DFT results

At the DFT (PBEsol) level, W3Ge4Si2 in C222 shows a lowest zone-centre optic mode frequency (negative when imaginary) of 115.5 1/cm.